First-principles data

At the ωB97M-V//ωB97X-D3(BJ) level, gaseous TiO (name: titanium monoxide) shows a Ti 4s character of the excess-electron orbital in the relaxed anion of 80 %, a Ti 3d character of the excess-electron orbital in the relaxed anion of 4 %, a fraction of the relaxed anion's excess-electron orbital outside the occupied free-atom shells of 15 % and a root-mean-square radius of the excess electron's orbital at the optimized anion geometry of 2.5 angstrom.

At the ωB97M-V//ωB97X-D3(BJ) level, gaseous TiCp (name: (cyclopentadienyl)titanium) (remark: a ground state's spin is unsure) shows a Ti 4s character of the excess-electron orbital in the relaxed anion of 77 %, a Ti 3d character of the excess-electron orbital in the relaxed anion of 4 %, a fraction of the relaxed anion's excess-electron orbital outside the occupied free-atom shells of 18 % and a root-mean-square radius of the excess electron's orbital at the optimized anion geometry of 2.8 angstrom.

At the ωB97M-V//ωB97X-D3(BJ) level, gaseous Ti(NH2)2 (name: diamidotitanium) shows a Ti 4s character of the excess-electron orbital in the relaxed anion of 56 %, a Ti 3d character of the excess-electron orbital in the relaxed anion of 19 %, a fraction of the relaxed anion's excess-electron orbital outside the occupied free-atom shells of 21 % and a root-mean-square radius of the excess electron's orbital at the optimized anion geometry of 2.8 angstrom.

According to ωB97M-V//ωB97X-D3(BJ), gaseous TiH (name: titanium monohydride) has a Ti 4s character of the excess-electron orbital in the relaxed anion of 63 %, a H 1s character of the excess-electron orbital in the relaxed anion of 9 %, a Ti 3d character of the excess-electron orbital in the relaxed anion of 6 %, a fraction of the relaxed anion's excess-electron orbital outside the occupied free-atom shells of 22 % and a root-mean-square radius of the excess electron's orbital at the optimized anion geometry of 2.8 angstrom.

At the ωB97M-V//ωB97X-D3(BJ) level, gaseous Ti(NEtMe) (name: (ethylmethylamido)titanium) shows a Ti 4s character of the excess-electron orbital in the relaxed anion of 77 %, a Ti 3d character of the excess-electron orbital in the relaxed anion of 5 %, a fraction of the relaxed anion's excess-electron orbital outside the occupied free-atom shells of 17 % and a root-mean-square radius of the excess electron's orbital at the optimized anion geometry of 2.7 angstrom.

At the ωB97M-V//ωB97X-D3(BJ) level, gaseous Ti(O)H (name: hydridooxotitanium) shows a Ti 4s character of the excess-electron orbital in the relaxed anion of 49 %, a Ti 3d character of the excess-electron orbital in the relaxed anion of 16 %, a H 1s character of the excess-electron orbital in the relaxed anion of 5 %, a fraction of the relaxed anion's excess-electron orbital outside the occupied free-atom shells of 27 % and a root-mean-square radius of the excess electron's orbital at the optimized anion geometry of 2.3 angstrom.